Calculated properties

YAgPb (#194) by r²SCAN -> calculated density 9.027 g/cm^3, nearest-neighbor distance averaged over all atoms 2.964 angstrom, a 4.808 angstrom, unit-cell edge length c 7.422 angstrom, average of the 3 shortest interatomic distances from the Ag site 2.776 angstrom